DFT results

Crystal; Symmetry; System; observed; Theory; Remark; Result
CuSc; Pm-3m; on the lattice of ScAg; -; SevenNet-0 (machine-learned potential); -; "Hill-averaged shear modulus GH 15.85 GPa; E_VRH 42.39 GPa; elastic constant C11 66.23 GPa; elastic constant C12 32.06 GPa; elastic constant C44 15.07 GPa; νH 0.337"
NaRb5Se3; P-62m; -; -; PET-MAD-S 1.6 (machine-learned potential); without LO-TO splitting; highest phonon wavenumber at q = 0 (without LO–TO splitting) 234 cm-1
GaIn4PAs4; I4mm; -; -; LDA; -; average DOS within approximately ±0.2 eV of the Fermi level 0.521 states/eV per atom
lead bromide (PbBr2); P4_2/mnm; +1% biaxial strain in the (001) plane, other dimensions held; unstrained PbBr2 (Pnma): refractive index 2.53 (white light); PBEsol; -; "mean high-frequency relative permittivity 5.140; direction-averaged n(0) 2.267"
GaAl2In3Se4Te2; -; 2D sheet, +0.75% uniaxial strain along a shortest lattice vector; -; PBE+D4; -; ionisation energy 5.63 eV
Zr2CSn MAX phase; P63/mmc; -; Young's modulus 178 GPa (211 MAX phase); PBEsol; -; "average DOS within approximately ±0.2 eV of the Fermi level 0.390 states/eV per atom; Hill-averaged shear modulus GH 89.91 GPa; E_VRH 222.1 GPa; elastic constant C11 246.8 GPa; elastic constant C12 66.66 GPa; elastic constant C13 95.42 GPa"
ZrSnSe3Te; -; sheet; -; PBE; doubtful; average DOS within approximately ±0.2 eV of the Fermi level 0.175 states/eV per atom
Si3Ge3N8; R3; -; -; PET-OMat-S+D3(BJ) (machine-learned potential); -; volume 10.5 Å³/atom
wurtzite gallium phosphide; P6_3mc; -; GaP (zincblende, F-43m): static permittivity 11.1 (298 K); PBEsol; doubtful; static εr 12.3
SnSi7C8; Pm; +1.5% biaxial strain in the (001) plane; -; SCAN; doubtful; average electron effective mass 0.36 mₑ
AlSc2YN4; I-4m2; -; -; r2SCAN; -; computed energy band gap 0.83 eV
zinc indium telluride (ZnIn2Te4); Fd-3m; -; -; PBEsol; doubtful; average DOS within approximately ±0.4 eV of the Fermi level 0.176 states/eV per atom
Ni2GeSi; P21/m; -; -; PBE; -; average DOS within approximately ±0.2 eV of the Fermi level 0.290 states/eV per atom
sodium tetrachlorobismuthate (NaBiCl4); -; 2D sheet; -; PBEsol; -; computed lowest direct bandgap 2.970 eV
AlScN2; P3m1; -; -; PBE; -; ΔHf -1.45 eV per atom
Be3MgS2Te2; R3m; -; -; r2SCAN; -; computed energy band gap 2.09 eV
FeMnSb; P-62m; -; -; PET-OMat-S (machine-learned potential); -; "elastic constant C44 35.29 GPa; νH 0.410; longitudinal sound speed in the polycrystalline material 3.902 km s⁻¹; aggregate shear-wave velocity VS 1.524 km s⁻¹; Debye temperature from elastic constants 205.1 K"
PbZnPdRu; P4mm; -; -; PBEsol; -; "lattice parameter a 3.226 Å; length of lattice vector c 6.168 Å; theoretical density 12.42 g/cm^3; avg. NN distance rNN 2.703 Å; shortest Pd–neighbor distance in the first coordination shell 2.685 Å; longest Pd bond length in the first coordination shell 3.350 Å"
Ti2YLaO6; P4/mmm; at 3 GPa; -; MACE-MPA-0 (machine-learned potential); -; volume 12.0 Å³/atom
Fe2BiMnO6; R3; -; -; PBEsol; not the ground state; magnetization M 1.20 μB/atom
titanium (Ti); Fm-3m; -; Ti (P63/mmc): shear modulus 43.8 GPa (293 K), Young's modulus 103 GPa (in compression); PBE; -; "average DOS within approximately ±0.2 eV of the Fermi level 1.721 states/eV per atom; average Fermi velocity 3.366 10⁵ m/s; Hill-averaged shear modulus GH 33.17 GPa; E_VRH 90.26 GPa; elastic constant C11 129.1 GPa; elastic constant C12 97.51 GPa"
Al2BiLa3O9; P4/mmm; -; -; PBEsol; -; ΔHf -2.72 eV per atom
BiSbSe2Te; C2/m; -; -; PBE+D3(BJ); -; "shortest Te–neighbor distance in the first coordination shell 3.164 Å; longest Te bond length in the first coordination shell 3.193 Å"
SnSiO4; Cmmm; on the lattice of GeSiO4; -; vdW-DF-cx; -; hole effective mass (harmonic mean over directions) 1.259 mₑ